Calculated properties

trigonal Ba2FeIrO6 (barium iron iridium oxide) (P-3m1) | HSE06 hybrid DFT | computed band gap: 0.00 eV
tetragonal LiMnInCl6 (lithium manganese indium chloride) (P42nm) | r²SCAN+U | computed band gap: 3.27 eV